{"formula": "trigonal Th2N2Se", "sg": "P-3m1", "case": "+2% [1-100] uniaxial strain", "xc": "HISS+SOC", "calculated band gap E_g [eV]": 2.77}
{"formula": "trigonal Sn2Zn2LaBa", "sg": "P-3m1", "case": "keeping the BaSrZn2Sn2 lattice", "xc": "r2SCAN", "calculated band gap E_g [eV]": 0.00}